formula & symmetry & case & measured & theory & remark & result \\
\hline
Ti$_5$Co$_4$Al intermetallic & P4/mmm, #123 & - & - & AM05+SOC & - & density of electronic states g(E) within roughly 0.2 eV on either side of the Fermi level 1.191 states/eV per atom; maximum local spin moment 0.883 μB; maximum absolute m$_{orb}$ over all atomic sites 0.035 μB \\
CoNiAl intermetallic & P3m1, #156 & - & - & MS-B86bl & - & density of electronic states g(E) within roughly 0.2 eV on either side of the Fermi level 0.928 states/eV per atom; spin polarisation in the vicinity of the Fermi level -49.94 %; maximum local spin moment 1.948 μB \\
FeCo$_5$Al$_4$ intermetallic & P4/mmm, #123 & under an applied pressure of 15 GPa & - & r2SCAN meta-GGA & - & density of electronic states g(E) within roughly 0.2 eV on either side of the Fermi level 0.249 states/eV per atom; spin polarisation in the vicinity of the Fermi level 53.45 %; maximum local spin moment 2.942 μB \\
Pt3Ni3GeSi2 & I-4m2 & at 4 GPa & - & DFT (PBEsol) & - & density of electronic states g(E) within roughly 0.2 eV on either side of the Fermi level 0.318 states/eV per atom \\
TiPtSi & P63mc & - & - & optPBE-vdW & - & density of electronic states g(E) within roughly 0.2 eV on either side of the Fermi level 0.351 states/eV per atom; Voigt–Reuss–Hill shear modulus 64.67 GPa; Young's modulus E in the Hill approximation 170.5 GPa; energy relative to the Pnma phase 69.05 meV atom⁻¹; isotropic Poisson ratio (VRH) 0.318; longitudinal wave velocity of the polycrystalline aggregate 5.036 km/s \\
silver indium selenide & R-3m, #166 & - & - & DFT-LDA & - & density of electronic states g(E) within roughly 0.2 eV on either side of the Fermi level 0.352 states/eV per atom; Fermi velocity averaged over the Fermi surface 4.141 10⁵ m/s \\
Sc$_3$CoAg$_2$ intermetallic & P4/mmm, #123 & (001) biaxial strain, ε = +2.25% & - & DFT (PBEsol) & - & density of electronic states g(E) within roughly 0.2 eV on either side of the Fermi level 0.860 states/eV per atom; spin polarisation in the vicinity of the Fermi level -0.71 %; maximum local spin moment 0.718 μB; MAE per atom (> 0 for easy axis) 0.011 meV atom⁻¹; MAE per unit volume (positive for easy-axis anisotropy) 0.101 MJ/m³; orbital part of the moment on the most strongly magnetic element 0.045 μB \\
NbTiMoS$_6$ (niobium titanium molybdenum sulfide) & P3m1, #156 & (0001) biaxial strain, ε = +1% & - & MS-PBEl & doubtful: the average over energy may be far from the value at the Fermi level itself, and can even change the other way & density of electronic states g(E) within roughly 0.2 eV on either side of the Fermi level 0.431 states/eV per atom \\
BaPdRuGe$_2$ (barium palladium ruthenium germanide) & I-4m2, #119 & - & - & DFT (PBEsol) & - & density of electronic states g(E) within roughly 0.2 eV on either side of the Fermi level 0.337 states/eV per atom \\
Pt$_5$Au intermetallic & P4/mmm, #123 & - & - & revTPSS & - & density of electronic states g(E) within roughly 0.2 eV on either side of the Fermi level 1.461 states/eV per atom \\
ZrPt$_7$ intermetallic & Fm-3m, #225 & +3% uniaxial strain parallel to [111] & - & r2SCAN meta-GGA & - & density of electronic states g(E) within roughly 0.2 eV on either side of the Fermi level 0.938 states/eV per atom; ΔE vs. the undeformed cell 10.19 meV atom⁻¹; longitudinal stress in uniaxial tension (+) or compression (−) 6.837 GPa \\
PbSiGe$_2$ & Amm2, #38 & - & - & HSE06 hybrid DFT & - & density of electronic states g(E) within roughly 0.2 eV on either side of the Fermi level 0.028 states/eV per atom \\
WTiTe$_4$ (tungsten titanium telluride) & Cmm2, #35 & - & - & OFR2 & - & density of electronic states g(E) within roughly 0.2 eV on either side of the Fermi level 0.595 states/eV per atom \\
Ge$_3$C$_2$ & I-4m2, #119 & - & - & r²SCAN+rVV10 & - & density of electronic states g(E) within roughly 0.2 eV on either side of the Fermi level 0.255 states/eV per atom \\
titanium phosphide & Fm-3m, #225 & - & - & DFT-LDA & - & density of electronic states g(E) within roughly 0.2 eV on either side of the Fermi level 0.668 states/eV per atom; Fermi velocity averaged over the Fermi surface 5.023 10⁵ m/s \\
AgCu4NiSn2 & Pmm2 & -1% uniaxial strain along [010] & - & r2SCAN meta-GGA & - & density of electronic states g(E) within roughly 0.2 eV on either side of the Fermi level 0.340 states/eV per atom; ΔE vs. the undeformed cell 0.473 meV atom⁻¹; longitudinal stress in uniaxial tension (+) or compression (−) -1.083 GPa \\
V4ZnAlC2 & P-6m2 & - & - & DFT (PBEsol) & - & density of electronic states g(E) within roughly 0.2 eV on either side of the Fermi level 0.564 states/eV per atom \\
LuCoPb intermetallic & P6$_3$/mmc, #194 & - & - & r²SCAN-L & - & density of electronic states g(E) within roughly 0.2 eV on either side of the Fermi level 0.654 states/eV per atom \\
Zr$_2$Ag intermetallic & I4/mmm, #139 & - & - & SCAN & - & density of electronic states g(E) within roughly 0.2 eV on either side of the Fermi level 0.529 states/eV per atom; Fermi velocity averaged over the Fermi surface 4.330 10⁵ m/s \\
CoNi4Al5 & P3m1 & - & - & MN15-L & - & density of electronic states g(E) within roughly 0.2 eV on either side of the Fermi level 0.630 states/eV per atom; spin polarisation in the vicinity of the Fermi level -43.40 %; maximum local spin moment 1.812 μB \\
austenite (iron) & - & - & ordered moment 0.7 μB (γ, for Fe, neutron diffraction) & DFT-LDA & - & density of electronic states g(E) within roughly 0.2 eV on either side of the Fermi level 2.043 states/eV per atom; Fermi velocity averaged over the Fermi surface 2.322 10⁵ m/s; spin polarisation in the vicinity of the Fermi level -13.72 %; maximum local spin moment 2.267 μB \\
Rh4InAl3 & P4/mmm & -2% biaxial strain in the (001) plane & - & TASK & - & density of electronic states g(E) within roughly 0.2 eV on either side of the Fermi level 0.247 states/eV per atom \\
CuSnZn2O4 & Pmm2 & - & - & WC & - & density of electronic states g(E) within roughly 0.2 eV on either side of the Fermi level 0.588 states/eV per atom \\
Y$_2$Co$_5$P$_2$ (yttrium cobalt phosphide) & P4/mmm, #123 & (001) biaxial strain, ε = -3% & - & HSE06 hybrid DFT & - & density of electronic states g(E) within roughly 0.2 eV on either side of the Fermi level 0.315 states/eV per atom \\